Relaxed structures from a DFT study of Al on Hf's site near the interface of amorphous HfO2 on amorphous Al2O3

They can include metastable forms and reference structures, such as a clean host or a free molecule. Learned potentials proposed many of the starting structures, and made any amorphous part.

A periodic cell (Al53Hf39O158, charge -1), relaxed in HSE06:
250
Lattice="11 0 0 0 11 0 0 0 23.3476" pbc="T T T"
Al 7.769 5.735 0.022
Al 3.305 7.182 0.064
O 0.747 4.544 0.18
Hf 0.017 6.59 0.344
Hf 1.19 9.523 0.321
Hf 4.679 2.244 0.443
O 2.403 0.194 0.527
O 9.657 3.086 0.509
O 3.753 5.465 0.551
O 7.134 7.283 0.596
Hf 8.169 1.831 0.806
Hf 8.047 8.965 1.087
Hf 4.497 10.008 1.061
O 1.733 7.639 1.206
O 10.021 8.248 1.216
O 4.409 7.826 1.386
O 8.612 10.983 1.464
O 7.426 5.001 1.623
O 0.968 1.97 1.671
O 6.31 9.847 1.831
Hf 5.314 5.782 1.899
O 4.428 1.078 2.013
O 5.027 3.705 1.956
O 10.123 5.597 2.019
Hf 0.054 3.781 2.163
O 0.794 10.007 2.271
O 7.072 1.756 2.605
O 3.33 9.899 2.701
Hf 2.211 0.692 2.789
O 1.602 4.487 3.067
Hf 2.814 7.969 3.144
O 8.381 9.066 3.187
O 3.829 6.238 3.34
Hf 10.542 8.703 3.261
Hf 8.433 5.283 3.37
O 9.541 3.486 3.539
O 6.557 6.443 3.519
Hf 7.389 10.914 3.451
Hf 5.287 2.55 3.647
O 0.994 7.456 3.791
O 3.415 1.794 4.096
O 9.421 7.055 4.157
O 7.08 3.92 4.33
O 1.127 0.785 4.45
O 9.006 0.511 4.503
O 4.554 4.18 4.575
Hf 2.672 5 4.628
Hf 7.47 7.918 4.756
O 6.342 9.706 4.758
Hf 8.453 2.446 5.008
O 3.254 8.382 5.034
O 6.465 1.464 5.083
O 10.694 9.418 5.079
O 1.839 3.428 5.529
Al 10.77 0.187 5.553
Hf 5.81 5.481 5.587
O 7.825 5.965 5.641
O 5.769 7.489 5.89
Hf 2.53 1.522 6.016
O 1.487 6.043 6.003
Hf 10.674 7.192 5.989
Hf 4.673 9.232 6.041
O 4.125 0.189 6.069
O 10.314 1.956 6.134
O 10.179 5.121 6.075
O 8.522 8.561 6.268
O 3.92 5.556 6.668
O 1.334 0.012 6.771
O 4.285 2.739 6.843
O 8.222 3.178 6.835
Hf 0.684 4.106 7.024
Hf 5.588 1.21 7.195
O 0.997 8.183 7.281
Hf 8.523 5.112 7.43
O 9.864 10.673 7.38
O 7.672 0.871 7.525
O 6.387 4.953 7.464
Hf 7.944 9.876 7.556
Hf 2.618 6.93 7.672
O 5.879 10.101 7.673
O 1.633 2.403 7.817
O 9.69 6.912 7.795
O 3.765 8.64 7.871
Hf 9.431 1.778 8.018
Hf 4.729 4.122 8.314
Hf 0.617 9.945 8.267
O 10.113 3.807 8.379
O 1.562 5.3 8.382
O 3.91 0.782 8.669
O 5.9 2.492 8.816
O 0.024 0.813 9.346
O 4.13 5.926 9.293
O 8.375 9.228 9.337
Hf 4.316 9.921 9.431
O 8.416 5.485 9.478
Hf 2.221 1.629 9.593
O 3.24 3.497 9.642
O 2.126 10.319 9.679
Hf 9.43 7.333 9.809
O 2.174 7.27 9.883
O 10.979 8.69 9.863
O 8.9 2.192 9.953
O 5.805 8.473 10.039
Hf 2.234 5.215 10.283
O 5.883 10.996 10.397
Hf 9.589 4.057 10.493
O 0.809 3.811 10.556
Hf 5.525 2.01 10.766
O 5.576 4.029 10.882
Hf 4.59 7.115 10.876
O 10.507 6.06 10.992
Hf 7.267 9.638 11.048
O 3.688 1.478 11.232
O 3.62 8.912 11.193
Hf 10.22 0.851 11.257
Hf 1.503 8.86 11.265
O 8.394 7.886 11.467
O 1.281 1.461 11.575
O 8.295 0.272 11.74
O 8.269 4.457 12.035
O 3.218 5.975 11.998
O 6.174 6.511 12.04
O 10.165 2.708 12.083
Al 6.538 4.76 12.079
O 0.008 10.115 12.077
Al 0.864 3.185 12.219
O 6.47 2.058 12.616
Al 2.735 1.216 12.725
Al 10.745 6.278 12.74
O 1.118 7.448 12.801
Al 7.52 7.354 12.958
O 6.864 9.109 12.986
O 0.629 4.778 13.103
O 2.128 10.494 13.238
Al 8.127 1.341 13.273
O 2.224 2.914 13.36
O 9.081 6.349 13.56
Al 2.732 6.634 13.615
O 4.242 0.667 13.652
O 9.834 0.739 13.664
O 6.603 4.598 13.863
Al 0.341 10.672 13.853
Al 8.39 4.552 13.961
O 3.535 8.215 14
Al 5.64 1.571 14.128
O 8.638 2.813 14.262
Al 3.574 10.044 14.267
O 7.026 0.492 14.488
O 4.377 5.882 14.472
Al 6.835 9.729 14.648
Al 1.508 4.093 14.673
O 6.761 7.32 14.73
O 0.852 1.205 14.902
Al 10.212 2.112 14.9
Al 4.898 7.548 15.009
Al 5.389 4.623 15.115
O 1.947 5.846 15.066
O 10.819 9.641 15.205
O 10.822 3.813 15.347
O 5.18 9.517 15.281
O 5.233 2.81 15.359
O 8.22 9.191 15.615
O 8.426 5.203 15.795
O 3.07 10.822 15.79
Al 8.202 7.312 15.881
Al 2.184 1.354 16.038
O 2.393 3.205 15.989
O 9.971 7.089 16.213
O 9.625 1.218 16.312
Al 9.323 10.422 16.342
Al 10.234 5.185 16.439
Al 0.051 8.463 16.5
O 4.319 7.359 16.673
Al 2.256 6.26 16.806
O 5.841 4.889 16.87
Al 4.343 10.321 17.005
Al 5.5 2.415 17.135
O 1.616 7.926 17.161
O 5.293 0.745 17.339
O 7.243 2.859 17.35
Al 7.625 4.669 17.323
O 0.71 5.515 17.36
O 7.358 7.168 17.48
Al 8.499 1.658 17.558
O 10.356 9.714 17.627
O 8.012 10.979 17.607
O 2.466 1.559 17.75
Al 2.528 3.397 17.783
Al 5.616 7.63 17.808
O 9.581 4.39 17.944
O 3.181 5.185 17.886
O 5.527 9.349 18.02
O 2.953 10.075 18.21
O 4.401 3.18 18.398
Al 4.889 4.989 18.444
Al 2.106 8.663 18.701
Al 6.872 10.259 18.697
O 1.159 3.561 18.958
Al 0.141 5.065 19.044
O 9.118 2.061 19.128
O 7.606 5.131 19.062
O 5.308 6.588 19.166
Al 10.689 10.385 19.239
Al 2.678 0.519 19.252
Al 8.01 6.975 19.265
O 9.73 6.875 19.526
O 7.666 8.87 19.491
O 0.85 0.644 19.566
Al 8.805 3.846 19.586
O 0.66 8.988 19.687
O 1.113 6.26 19.992
O 3.042 7.934 19.971
O 6.696 0.437 20.088
Al 0.998 2.323 20.207
O 2.749 2.011 20.278
O 5.338 4.448 20.274
Al 3.968 3.232 20.407
O 9.441 10.793 20.386
Al 8.253 1.289 20.525
Al 10.998 7.557 20.494
O 3.758 10.656 20.548
O 10.246 4.238 20.556
O 7.812 3.044 20.848
Al 2.683 6.33 20.822
Al 5.721 6.1 20.985
O 7.254 6.995 20.975
O 2.976 4.551 21.148
Al 7.252 8.728 21.198
Al 3.975 8.899 21.162
Al 5.274 0.3 21.254
O 5.056 2.249 21.43
O 5.666 9.383 21.482
Al 6.377 3.492 21.66
O 4.324 6.978 21.73
O 0.492 2.454 21.919
Al 9.533 10.643 22.134
O 0.057 8.099 22.204
O 8.471 1.027 22.299
Al 10.375 3.912 22.372
O 6.415 5.106 22.402
O 8.376 9.329 22.43
O 1.939 6.377 22.466
O 9.439 5.565 22.751
O 3.132 8.98 22.808
Al 2.498 4.591 22.925
O 0.081 10.969 22.851
O 5.143 0.356 23.03
O 2.826 2.826 23.247
Al 1.352 1.588 23.289
O 6.603 2.713 23.307

A periodic cell (Al53Hf39O158, charge +1), relaxed in HSE06:
250
Lattice="11 0 0 0 11 0 0 0 23.3476" pbc="T T T"
Al 3.295 7.209 0.04
O 0.744 4.567 0.192
Hf 0.013 6.61 0.31
Hf 1.192 9.551 0.282
Hf 4.678 2.274 0.427
O 2.398 0.228 0.532
O 9.659 3.104 0.505
O 3.74 5.502 0.556
O 7.065 7.282 0.625
Hf 8.171 1.853 0.786
Hf 4.491 10.048 1.031
Hf 8.016 8.971 1.075
O 1.71 7.683 1.194
O 9.982 8.252 1.192
O 4.389 7.864 1.372
O 8.569 10.995 1.475
O 7.442 5.024 1.597
O 0.955 1.974 1.704
Hf 5.348 5.856 1.838
O 5.048 3.763 1.945
O 6.286 9.857 1.856
O 4.447 1.108 2.001
O 10.128 5.632 2.021
Hf 0.048 3.813 2.161
O 0.774 10.051 2.258
O 7.097 1.803 2.625
O 3.319 9.94 2.667
Hf 2.18 0.679 2.781
Hf 2.835 8.002 3.094
O 1.554 4.461 3.172
Hf 10.563 8.676 3.188
O 8.388 9.089 3.174
Hf 8.433 5.308 3.325
O 3.848 6.267 3.329
Hf 7.383 10.93 3.404
O 9.512 3.51 3.52
O 6.565 6.487 3.501
Hf 5.323 2.633 3.601
O 1.026 7.468 3.762
O 3.42 1.844 4.029
O 9.406 7.069 4.148
O 7.052 3.97 4.317
O 9.008 0.587 4.478
O 1.212 0.714 4.62
O 4.509 4.178 4.626
Hf 2.672 5.134 4.651
Hf 7.465 7.936 4.728
O 6.402 9.756 4.799
Hf 8.395 2.516 5.005
O 3.26 8.493 4.972
O 10.681 9.471 4.989
O 6.46 1.523 5.111
Al 10.584 0.255 5.403
Hf 5.731 5.53 5.61
O 1.957 3.524 5.693
O 7.755 6.018 5.692
Hf 2.73 1.644 5.893
O 5.796 7.553 5.889
O 10.038 5.132 5.993
O 1.303 6.099 5.995
Hf 10.552 7.321 5.967
Hf 4.685 9.229 6.036
O 4.18 0.221 6.099
O 10.32 2.058 6.113
O 8.613 8.53 6.246
O 3.812 5.869 6.442
O 8.166 3.188 6.873
Hf 0.514 4.202 6.88
O 4.36 2.743 6.992
Hf 5.669 1.188 7.204
O 0.967 8.363 7.204
O 9.983 10.703 7.242
O 1.53 0.569 7.283
Hf 8.441 5.123 7.417
O 7.749 0.833 7.486
O 6.286 4.971 7.482
Hf 7.99 9.851 7.521
Hf 2.5 6.964 7.6
O 5.941 10.072 7.689
O 1.585 1.934 7.788
O 9.733 6.874 7.804
O 3.75 8.628 7.833
Hf 9.46 1.784 8.026
O 1.569 5.22 8.279
O 10.143 3.79 8.361
Hf 0.559 9.935 8.423
Hf 4.905 3.989 8.612
O 4.027 0.71 8.803
O 6.05 2.341 8.915
O 4.153 5.831 9.342
O 8.437 9.229 9.306
O 10.93 0.726 9.401
Hf 4.36 9.795 9.427
O 3.14 3.404 9.53
O 8.404 5.464 9.47
Hf 2.367 1.499 9.737
O 2.15 10.269 9.741
O 2.074 7.232 9.771
Hf 9.434 7.272 9.813
O 8.89 2.196 9.943
O 10.972 8.707 9.89
O 5.858 8.38 10.028
Hf 2.199 5.215 10.199
Hf 9.601 4.022 10.504
O 5.865 10.855 10.502
O 0.796 3.815 10.566
O 5.597 3.935 10.794
Hf 5.65 1.825 10.854
Hf 4.656 7.014 10.902
O 10.517 6.044 10.989
Hf 7.319 9.561 11.058
O 3.637 8.786 11.161
Hf 10.212 0.816 11.32
O 3.757 1.512 11.315
Hf 1.531 8.812 11.32
O 8.398 7.814 11.451
O 1.33 1.429 11.588
O 8.269 0.264 11.745
O 3.187 5.948 11.95
O 8.27 4.384 12.026
O 6.212 6.404 12.037
O 10.198 2.681 12.085
Al 6.54 4.641 12.076
O 0.035 10.083 12.097
Al 0.893 3.183 12.224
O 6.491 2.066 12.683
Al 2.756 1.208 12.799
Al 10.752 6.239 12.751
O 1.119 7.415 12.802
Al 7.538 7.276 12.971
O 6.908 9.045 12.982
O 0.634 4.754 13.12
O 2.161 10.451 13.236
Al 8.143 1.305 13.324
O 2.24 2.903 13.375
O 9.085 6.291 13.542
Al 2.753 6.58 13.611
O 4.268 0.637 13.678
O 9.858 0.711 13.655
O 6.605 4.537 13.863
Al 0.368 10.636 13.88
Al 8.394 4.513 13.985
O 3.545 8.173 13.975
Al 5.653 1.535 14.197
O 8.661 2.777 14.276
Al 3.6 10 14.285
O 4.393 5.843 14.435
O 7.039 0.441 14.499
Al 6.846 9.672 14.648
Al 1.516 4.077 14.697
O 6.771 7.275 14.726
O 0.881 1.176 14.893
Al 10.24 2.089 14.915
Al 4.902 7.512 15
Al 5.394 4.593 15.127
O 1.968 5.824 15.069
O 10.825 9.611 15.211
O 5.188 9.467 15.257
O 5.237 2.782 15.395
O 10.832 3.787 15.36
O 8.225 9.158 15.626
O 8.428 5.176 15.794
O 3.085 10.804 15.795
Al 8.203 7.289 15.898
O 2.402 3.183 15.999
Al 2.195 1.335 16.058
O 9.973 7.063 16.207
O 9.643 1.191 16.315
Al 10.243 5.17 16.445
Al 9.316 10.397 16.361
Al 0.051 8.437 16.51
O 4.309 7.311 16.658
Al 2.28 6.254 16.812
O 5.842 4.874 16.875
Al 4.322 10.322 17.04
Al 5.511 2.399 17.174
O 1.622 7.917 17.163
Al 7.627 4.663 17.333
O 5.318 0.72 17.363
O 7.255 2.848 17.36
O 0.725 5.504 17.355
O 7.346 7.146 17.479
Al 8.517 1.65 17.562
O 10.354 9.691 17.634
O 8.014 10.973 17.606
O 2.48 1.549 17.764
Al 2.533 3.389 17.793
Al 5.603 7.612 17.8
O 3.187 5.17 17.9
O 9.585 4.395 17.953
O 5.504 9.329 18.007
O 2.935 10.079 18.223
O 4.407 3.166 18.42
Al 4.896 4.979 18.455
Al 2.094 8.661 18.702
Al 6.839 10.271 18.675
O 1.161 3.555 18.961
Al 0.15 5.057 19.038
O 9.126 2.06 19.135
O 7.602 5.127 19.071
O 5.306 6.587 19.171
Al 10.682 10.385 19.239
Al 2.663 0.52 19.273
Al 7.991 6.977 19.271
O 9.708 6.902 19.531
O 7.62 8.869 19.478
O 0.837 0.65 19.574
Al 8.807 3.847 19.591
O 0.661 8.997 19.693
O 1.099 6.269 19.987
O 3.043 7.934 19.962
O 6.686 0.444 20.081
Al 0.986 2.327 20.215
O 2.736 2.014 20.301
O 5.332 4.454 20.282
Al 3.955 3.238 20.413
O 9.425 10.781 20.381
Al 8.247 1.288 20.521
Al 10.985 7.57 20.483
O 3.759 10.664 20.546
O 10.248 4.245 20.558
Al 2.671 6.338 20.809
O 7.813 3.047 20.854
Al 5.705 6.113 20.986
O 7.247 7.002 21
Al 3.973 8.91 21.147
Al 5.272 0.313 21.247
O 2.97 4.566 21.155
Al 7.235 8.743 21.186
O 5.046 2.265 21.443
O 5.655 9.398 21.504
Al 6.372 3.508 21.65
O 4.313 6.998 21.734
O 0.489 2.473 21.931
Al 9.525 10.638 22.124
O 0.055 8.132 22.196
O 8.466 1.024 22.299
Al 10.373 3.923 22.366
O 6.386 5.118 22.413
O 8.357 9.329 22.433
O 1.924 6.398 22.46
O 9.434 5.59 22.742
O 3.119 9.011 22.792
Al 2.495 4.616 22.926
O 0.063 10.99 22.854
O 5.153 0.386 23.025
Al 1.347 1.624 23.3
O 6.606 2.736 23.309
O 2.814 2.855 23.271
Al 7.758 5.766 23.332

A periodic cell (Al105Hf79O316, charge +1), relaxed in HSE06:
500
Lattice="11 11 0 -11 11 0 0 0 23.3476" pbc="T T T"
Al 3.305 7.197 0.041
Al 3.307 18.184 0.006
O 0.756 15.543 0.145
O 0.752 4.555 0.189
Hf 0.047 17.582 0.201
Hf 0.023 6.6 0.331
Hf 1.194 9.534 0.296
Hf 1.189 20.533 0.341
Hf -6.298 13.331 0.432
Hf 4.679 13.253 0.424
O -1.324 3.092 0.511
O 3.75 5.485 0.547
O -8.595 11.204 0.533
O 2.403 11.209 0.521
O -1.334 14.099 0.502
O 3.755 16.481 0.526
O -3.891 7.273 0.627
O 7.13 7.295 0.591
Hf -2.825 12.848 0.79
Hf 8.173 12.858 0.791
Hf -6.468 10.019 0.953
Hf 4.5 10.027 1.026
Hf -2.955 8.966 1.083
Hf 8.074 8.966 1.074
O -0.932 19.262 1.126
O 1.73 7.663 1.198
O -0.983 8.264 1.205
O 1.734 18.627 1.152
O -6.578 7.848 1.318
O 4.408 7.843 1.366
O -2.4 10.999 1.485
O 8.579 10.999 1.467
O -3.546 4.998 1.596
O -3.54 16.018 1.564
O 1.006 1.973 1.702
O 0.959 12.964 1.679
Hf -5.63 5.828 1.826
O 6.314 9.83 1.813
O -4.69 9.868 1.824
Hf 5.319 5.848 1.873
O 5.055 14.746 1.932
O -0.87 5.612 2.022
O 4.429 12.084 1.985
O -6.593 12.183 2
O -5.941 14.781 1.966
O -0.79 16.705 2.009
Hf 0.073 14.814 2.128
Hf 0.068 3.793 2.174
O 0.802 10.044 2.266
O 0.89 20.844 2.357
O -7.559 9.959 2.613
O -3.938 12.788 2.601
O 7.091 12.78 2.629
O 3.334 9.924 2.667
Hf -8.636 11.737 2.751
Hf 2.202 11.684 2.769
Hf 2.928 19.019 3.032
O 1.592 4.508 3.105
Hf 2.818 7.996 3.112
O 1.608 15.371 3.126
Hf -0.302 19.271 3.111
Hf -0.434 8.708 3.235
O 8.446 9.027 3.15
O -2.605 9.09 3.182
Hf -2.559 5.301 3.336
O 3.846 6.275 3.339
Hf -2.578 16.28 3.283
O 3.918 17.283 3.306
Hf -3.595 10.941 3.409
Hf 7.39 10.891 3.357
O -1.476 3.496 3.538
O -4.405 6.489 3.485
O -1.459 14.523 3.495
O -4.41 17.468 3.507
Hf -5.695 13.622 3.646
Hf 5.325 13.661 3.624
O 1.244 18.154 3.689
O 1.013 7.476 3.784
O 3.448 12.843 4.024
O -7.508 12.832 4.139
O -1.575 7.06 4.163
O -1.593 17.959 4.176
O -3.948 3.956 4.308
O -3.887 15.004 4.341
O -9.72 11.834 4.447
O 8.974 11.548 4.472
O -1.988 11.638 4.477
O 1.22 11.783 4.598
O -6.443 15.216 4.626
O 4.483 15.216 4.603
Hf 2.596 16.238 4.597
Hf 2.674 5.079 4.657
Hf -3.522 7.939 4.742
Hf 7.463 7.936 4.721
O 6.369 9.742 4.725
O -4.57 9.781 4.814
O -7.726 8.56 4.902
O -0.224 20.121 4.939
O 3.23 8.499 4.989
O -0.294 9.569 4.971
Hf 8.38 13.494 5.015
Hf -2.584 13.556 5.039
O 6.445 12.539 5.14
O -4.518 12.571 5.128
Al -0.398 11.319 5.394
Hf 10.773 11.079 5.461
O 1.904 3.467 5.575
Hf -5.294 5.55 5.596
O -3.237 6.003 5.68
O 1.968 14.58 5.678
Hf -5.259 16.553 5.661
O -3.26 17.089 5.809
O -5.204 7.578 5.882
O 5.766 7.577 5.858
Hf 2.736 12.698 5.88
O 1.363 6.069 6.005
Hf -0.436 7.191 5.987
Hf -6.337 9.264 6.04
Hf 4.665 9.257 6.016
O 1.245 17.067 6.031
O -0.908 5.099 6.069
O 4.165 11.242 6.1
O -6.802 11.251 6.08
Hf -8.37 12.588 6.099
O -0.672 13.096 6.135
O -1.005 16.099 6.086
Hf -0.539 18.235 6.087
O -0.712 2.053 6.159
O -2.367 8.543 6.239
O 8.597 8.605 6.216
O 3.777 16.933 6.392
O 3.835 5.834 6.494
O -9.585 10.988 6.818
O -2.871 3.165 6.875
O -2.858 14.181 6.915
Hf 0.52 15.177 6.909
Hf 0.637 4.108 6.999
O -6.663 13.8 6.998
O 4.362 13.757 6.993
O 0.95 8.329 7.205
Hf -5.351 12.232 7.196
Hf 5.67 12.196 7.198
O -1.037 10.73 7.26
O 1.512 11.613 7.257
O 0.883 19.212 7.309
Hf -2.549 5.104 7.42
O 9.912 10.611 7.394
O -4.736 4.973 7.458
Hf -3.044 9.865 7.496
O -3.273 11.846 7.515
O 7.741 11.797 7.505
O -4.72 15.991 7.543
Hf -2.604 16.112 7.508
Hf 2.521 6.971 7.613
Hf 7.953 9.814 7.599
Hf 2.499 17.949 7.632
O -5.093 10.11 7.683
O 5.91 10.074 7.687
O 1.592 2.397 7.827
O -1.305 6.875 7.816
O 3.739 8.649 7.826
O -7.31 8.677 7.826
O 1.579 12.971 7.781
O -1.42 17.908 7.871
Hf -1.561 1.791 8.056
Hf -1.558 12.783 8.056
O 1.58 5.276 8.332
O 1.516 16.244 8.332
O -0.929 3.808 8.387
Hf 0.546 9.933 8.386
O -0.868 14.78 8.405
Hf 0.648 20.943 8.372
Hf -6.157 15.028 8.612
Hf 4.922 14.984 8.619
O -7.13 11.769 8.655
O 4.011 11.722 8.815
O 6.059 13.329 8.92
O -5.027 13.367 8.93
O 4.122 5.913 9.346
O -2.629 9.234 9.286
O 4.151 16.809 9.31
O -0.006 0.797 9.361
O 8.426 9.224 9.387
Hf 4.352 9.808 9.425
Hf -6.723 9.903 9.414
O -0.042 11.744 9.409
O -2.64 5.482 9.472
O 3.141 14.396 9.525
Hf -8.773 12.648 9.605
O -2.599 16.446 9.552
O 3.174 3.508 9.686
O -8.874 10.333 9.746
O 2.137 10.266 9.722
Hf 2.329 12.494 9.74
Hf -1.614 7.303 9.805
O 2.02 7.282 9.815
O 2.234 18.237 9.841
O -0.079 8.748 9.864
Hf -1.55 18.299 9.884
O 0.014 19.655 9.921
O -2.113 2.179 9.972
O -5.227 8.441 10.005
O 5.864 8.393 10.038
O -2.111 13.178 9.971
Hf 2.219 16.176 10.221
Hf 2.176 5.266 10.262
O -5.169 10.934 10.427
Hf -1.43 4.056 10.501
O 5.863 10.861 10.507
Hf -1.39 15.016 10.532
O 0.763 3.848 10.557
O 0.811 14.778 10.58
Hf -6.469 7.098 10.845
O 5.579 14.927 10.784
O -5.386 14.989 10.814
Hf 4.675 7.037 10.925
Hf 5.623 12.827 10.858
Hf -5.412 12.89 10.875
O -0.528 6.076 10.997
Hf -3.759 9.591 11.024
O -0.463 17.019 11.013
Hf 7.31 9.578 11.105
O 3.638 8.803 11.164
O -7.395 8.903 11.199
O -7.292 12.497 11.242
Hf -0.795 0.863 11.29
Hf 1.52 8.811 11.29
Hf -0.805 11.803 11.323
O 3.731 12.504 11.318
O -2.666 7.847 11.433
Hf 1.505 19.874 11.354
O -2.576 18.842 11.523
O 1.282 1.477 11.566
O 1.315 12.409 11.61
O -2.753 11.253 11.75
O 8.264 11.277 11.761
O -2.78 4.424 12.011
Al -4.513 4.708 12.044
O 3.2 5.984 11.977
O -4.877 6.456 11.995
O 3.183 16.928 11.971
O -0.839 2.722 12.088
O 6.232 6.429 12.066
O 0.02 10.072 12.098
O -0.805 13.664 12.112
O -2.713 15.381 12.068
Al -4.438 15.67 12.091
O -0.003 21.124 12.096
Al 0.863 3.204 12.215
Al 0.889 14.161 12.241
Al -8.267 12.224 12.727
O -4.523 13.073 12.69
O 6.47 13.061 12.684
Al -0.277 6.271 12.755
O 1.108 7.429 12.806
Al 2.745 12.197 12.806
Al -0.242 17.237 12.769
O 1.11 18.43 12.814
Al -3.535 7.307 12.936
O -4.164 9.074 12.959
O 6.881 9.054 13.021
Al -3.454 18.29 13.013
O 0.622 4.784 13.108
O 0.637 15.745 13.124
O 2.153 10.445 13.242
O -8.874 10.476 13.219
Al -2.875 12.296 13.325
Al 8.128 12.33 13.32
O 2.22 2.917 13.358
O 2.243 13.896 13.382
O -1.956 6.327 13.535
Al 2.738 6.607 13.621
O -6.753 11.652 13.632
O -1.907 17.291 13.572
Al 2.739 17.589 13.61
O 4.26 11.634 13.689
O -1.163 11.692 13.664
O 9.841 11.75 13.658
O -4.431 4.58 13.836
Al 0.359 10.626 13.872
Al -10.661 10.676 13.875
O -4.396 15.541 13.879
Al -2.645 4.541 13.954
O -7.481 8.194 13.979
O 3.552 8.18 13.993
Al -2.603 15.503 13.998
Al -5.368 12.533 14.187
Al 5.64 12.544 14.2
O -2.367 2.811 14.273
Al -7.422 10.025 14.256
Al 3.587 10.001 14.292
O -2.356 13.763 14.293
O 4.369 16.866 14.448
O 4.385 5.845 14.462
O -3.987 11.44 14.502
O 7.035 11.464 14.514
Al -4.174 9.668 14.637
Al 1.507 4.092 14.681
O -4.261 7.308 14.713
Al 6.836 9.702 14.674
Al 1.511 15.074 14.694
O 6.77 7.27 14.754
O 0.858 1.199 14.901
Al -0.783 2.119 14.911
O 0.874 12.173 14.883
Al -0.77 13.079 14.908
Al -6.127 7.533 15
Al 4.905 7.51 15.017
O 1.954 5.839 15.069
Al -5.611 15.589 15.133
Al 5.378 15.616 15.117
O 1.952 16.824 15.066
O -0.177 9.608 15.213
O -0.191 20.633 15.201
O -5.835 9.49 15.265
O 5.183 9.481 15.289
O -0.176 3.808 15.351
O -5.775 13.771 15.403
O 5.229 13.811 15.378
O -0.177 14.781 15.354
O -2.781 9.158 15.603
O 8.219 9.17 15.635
O -2.591 5.198 15.784
O -7.911 10.838 15.773
O 3.064 10.791 15.8
O -2.57 16.173 15.805
Al -2.804 7.284 15.868
Al -2.797 18.297 15.912
O 2.396 3.204 15.987
Al -8.81 12.359 16.038
O 2.395 14.178 15.997
Al 2.186 12.328 16.055
O -1.03 7.064 16.198
O -1.03 18.071 16.211
O -1.35 12.181 16.317
O 9.621 12.213 16.309
Al -0.765 5.181 16.438
Al -1.688 10.388 16.35
Al 9.314 10.416 16.353
Al -0.761 16.165 16.438
Al 0.048 8.435 16.511
Al 0.044 19.452 16.496
O -6.707 7.322 16.661
O 4.319 7.332 16.677
Al 2.267 6.255 16.811
Al 2.271 17.255 16.803
O -5.151 15.874 16.876
O 5.832 15.887 16.87
Al -6.672 10.318 17.007
Al 4.338 10.318 17.022
O 1.615 18.921 17.143
O 1.619 7.917 17.163
Al -5.49 13.386 17.178
Al 5.504 13.417 17.152
Al -3.381 4.685 17.331
O 5.296 11.743 17.303
Al -3.37 15.645 17.331
O 0.72 16.499 17.344
O 0.719 5.504 17.355
O -5.673 11.707 17.4
O -3.747 13.836 17.363
O 7.244 13.867 17.358
O -3.654 7.151 17.465
O -3.647 18.162 17.492
O -0.656 9.682 17.634
O -2.993 10.967 17.596
O 8.014 10.982 17.611
Al -2.48 12.639 17.557
Al 8.499 12.663 17.56
O -0.647 20.708 17.622
O -8.512 12.561 17.745
Al 2.536 3.397 17.782
Al -5.399 7.607 17.791
Al 5.614 7.632 17.811
O 2.473 12.544 17.76
Al 2.527 14.384 17.787
O -1.421 4.405 17.946
O 3.188 5.178 17.894
O -1.411 15.371 17.943
O 3.181 16.17 17.893
O -5.506 9.321 17.994
O 5.531 9.351 18.026
O -8.061 10.087 18.195
O 2.955 10.069 18.219
Al 4.899 4.99 18.446
O -6.594 14.173 18.409
O 4.403 14.169 18.415
Al 4.889 15.98 18.449
Al 2.102 8.66 18.7
Al 6.885 10.25 18.704
Al -4.191 10.29 18.657
Al 2.108 19.666 18.675
O 1.169 3.553 18.957
Al 0.156 5.049 19.036
O 1.159 14.548 18.952
Al 0.148 16.053 19.026
O -1.879 2.073 19.127
O -3.396 5.143 19.072
O -1.867 13.043 19.13
O -3.388 16.118 19.065
O -5.696 6.581 19.163
O 5.315 6.595 19.171
Al -0.318 10.375 19.235
Al -8.32 11.526 19.248
Al -0.306 21.395 19.226
Al -3.013 6.999 19.267
Al 2.672 11.51 19.264
Al -2.991 17.962 19.267
O -1.3 6.928 19.537
O -3.414 8.885 19.479
O 7.672 8.86 19.497
O -1.269 17.864 19.494
Al -2.194 3.859 19.588
O 0.843 11.636 19.564
O -10.145 11.652 19.56
Al -2.182 14.833 19.578
O 0.668 8.993 19.693
O 0.669 19.998 19.657
O 1.121 17.264 19.95
O 3.052 18.942 19.941
O 1.096 6.266 19.986
O 3.045 7.928 19.961
O -4.314 11.442 20.087
O 6.705 11.44 20.083
Al 1.002 2.323 20.212
Al 0.992 13.313 20.199
O -8.248 13.011 20.288
O 2.743 13.003 20.289
O 5.347 15.445 20.276
O -5.663 15.459 20.262
O -1.57 10.771 20.383
O 9.45 10.803 20.378
Al -7.038 14.244 20.398
Al 3.971 14.221 20.392
Al 0.004 18.563 20.431
Al -0.013 7.569 20.49
O -7.22 10.665 20.527
O 3.768 10.655 20.545
Al -2.746 12.277 20.519
Al 8.26 12.299 20.523
O -0.743 15.234 20.544
O -0.744 4.242 20.553
Al 2.67 6.336 20.808
O -3.174 14.04 20.843
Al 2.692 17.328 20.769
O 7.823 14.055 20.857
Al -5.279 6.105 20.977
Al 5.71 6.114 20.975
O -3.756 7.016 20.995
O -3.734 17.988 20.994
O 2.973 4.564 21.144
Al -7.029 8.914 21.137
Al 3.981 8.901 21.147
O 2.984 15.552 21.121
Al 7.258 8.727 21.201
Al -3.775 8.756 21.193
Al 5.284 11.302 21.242
Al -5.727 11.338 21.251
O -5.942 13.279 21.427
O 5.059 13.252 21.428
O 5.671 9.383 21.484
O -5.354 9.407 21.566
Al -4.614 14.511 21.63
Al 6.376 14.503 21.649
O -6.68 6.989 21.707
O 4.319 6.992 21.729
O 0.498 2.457 21.927
O 0.484 13.444 21.912
Al -1.467 10.634 22.126
Al 9.542 10.65 22.122
O 0.057 19.099 22.137
O 0.062 8.12 22.204
O -2.526 12.022 22.299
O 8.482 12.035 22.299
Al -0.628 14.891 22.346
Al -0.615 3.916 22.368
O -4.597 5.117 22.41
O -2.638 9.33 22.436
O 8.388 9.335 22.423
O -4.615 16.117 22.391
O 1.941 17.372 22.415
O 1.931 6.39 22.46
O -1.55 5.579 22.742
O -1.564 16.556 22.719
O -7.888 8.996 22.776
O 3.13 8.998 22.795
Al 2.496 4.609 22.919
O -10.933 10.972 22.891
O 0.073 10.978 22.854
Al 2.514 15.592 22.892
O -5.833 11.438 23.029
O 5.163 11.37 23.017
O 2.822 13.833 23.242
Al 1.36 1.609 23.302
O 2.83 2.849 23.25
Al -3.221 5.75 23.338
Al 1.347 12.595 23.283
O 6.607 13.726 23.304
O -4.369 13.753 23.293
Al -3.24 16.765 23.302
